rVV10 predicts that a neutral Li interstitial (Li_i) in LiOH [P4/nmm, No. 129] (48-site supercell, all Δμ = 0 relative to the elemental phases) has a defect formation energy of 0.45 eV.
v2-sregTM predicts that SrAuP [P-6m2, No. 187] has a density of states within about 0.2 eV of the Fermi energy of 0.189 states/eV per atom.
rev-vdW-DF2 predicts that an ultrathin sheet of FeMoO4Cl [P4/nmm, No. 129] (2 ML) (remark: not the ground state) has a maximum local spin moment of 3.862 Bohr magnetons.
GGA-PBEsol predicts that the (11-20) surface of Pb2CdSnTe4 [R3m, No. 160] (t_film = 11.2 Å) has an E_vac − E_VBM of 4.64 eV.
PET-OMAD-S+D3(BJ) (machine-learned potential) predicts that a sheet of BiTeCl [P63mc] (2 layers) has a cleavage energy E_cl of 0.49 J/m^2.
LDA gives a neutral O interstitial (O_i) in CaMg14Zr [P4/mmm, No. 123] (32-site supercell, all Δμ = 0 relative to the elemental phases) (remark: doubtful: it includes the strain energy of another functional's geometry) a defect formation energy of -5.01 eV.
optB88-vdW gives Ga5N3Se3 [Pmm2, No. 25] (remark: doubtful: it includes the strain energy of another functional's geometry) an enthalpy of formation of -0.50 eV per atom.
HSE predicts that ordered YIn1.5Al1.5N4 [P-4, No. 81] has a calculated widest gap in the density of states around E_F of 2.215 eV and a calculated energy gap between occupied and unoccupied states of 2.215 eV.